PET-OMAD-S (machine-learned potential) run on Ti2V2Ir (space group I4/mmm) (remark: without LO-TO splitting) finished: highest-frequency Γ mode without LO–TO splitting = 312 cm⁻¹
PBEsol run on SnB2TiO6 (space group R-3), substitutional hafnium on the titanium site, on 1 of 4 sublattice sites finished: ΔE_sub = -1.15 eV
PBEsol run on Ni6Ag2Co3CuSn4 (space group Cm) finished: DOS within ~0.4 eV of E_F = 0.917 states/eV per atom, spin polarization ratio near the Fermi energy = -31.13 %, highest spin moment of any atom = 1.054 μB, alloy formation enthalpy from the Pm parent compounds Ni3AgCu2Sn2 and Ni3AgCo2Sn2 = 7.393 meV/atom
r²SCAN run on Sc2CrF8 (space group C2/m) (remark: doubtful) finished: conduction-band effective mass = 2.35 m₀